When PuAgTlBr5 (space group C2/c, monoclinic) is calculated with r2SCAN+U, the Tl 6s orbital occupancy per atom is 2.0, the occupied Tl 6s band centre relative to the VBM is -3.92 eV, the Tl 6p orbital occupancy per atom is 0.7, the Ag 4d orbital occupancy per atom is 9.9, the occupied Ag 4d band centre relative to the VBM is -2.11 eV and the Pu 6d orbital occupancy per atom is 1.8.